DFT (r2SCAN) predicts that wurtzite Al0.67Sc0.33N with Mg on 12.5% of the cation sites and compensating vacancies on 4.17% of the N sites (stress-free, one quasi-random Al26Sc16Mg6N46 cell) has a longitudinal sound speed along c at open circuit of 8.13 km/s.